DFT results

The reaction O-Mn(iPr-amd)* + N2H4 → O-Mn(NHNH2)* + HiPr-amd (co-reactant's ligand exchange; following O-H* + Mn(iPr-amd)2 → O-Mn(iPr-amd)* + HiPr-amd; the grafted Mn is bonded to one O and one OH of the surface; iPr-amd = N,N'-diisopropylacetamidinato) on α-cristobalite SiO₂(101) surface with a single-silanol density of 4.9 nm⁻² (lateral cell area of 1.63 nm²) was studied in rev-vdW-DF2//r2SCAN+rVV10 (remark: r2SCAN+rVV10 missed its lab check on barriers; a barrierless path may exist; a lower path may exist), where its energy barrier measured from the adsorbed state equals 0.62 eV, its saddle-point energy relative to the separated reactants equals -0.47 eV, its activation energy of the reverse reaction starting from the adsorbed products equals 0.13 eV and its Ea,overall incl. desorption (largest energy increase from any state to a later one) equals 1.77 eV.
The ligand transfer F* + Hacac → acac* + HF, which hands acac to a top Al atom (originally bonded to 3 N and 3 F) on AlN(0001) with 0.75 ML F (relative to top-layer Al) (A = 1.33 nm² per surface cell) was studied in RPBE//r2SCAN+rVV10 (remark: r2SCAN+rVV10 missed its lab check on barriers; a bond has opened before the start, over an unknown barrier; the barrier may be largely the molecule's release from another site; the polar slab has an unscreened field), where its energy barrier from the adsorbed state equals 0.56 eV, its transition-state energy vs. reactants at infinite separation equals -1.34 eV and its Ea,rev (from the adsorbed products) equals 0.50 eV.